Within r2SCAN, Sc2VAsO8 (Amm2) is found to have a ρ of 3.667 g/cm^3, a ⟨d$_{NN}$⟩ of 1.757 Å, a unit-cell parameter a of 6.622 Å, a unit-cell parameter b of 5.629 Å, a c-axis length of 8.353 Å and an average As-site bond length (4 nearest neighbors) of 1.699 Å.
TiMnSe$_{8}$ (P422) was studied in PBEsol, where its volume per atom equals 20.5 A^3/atom.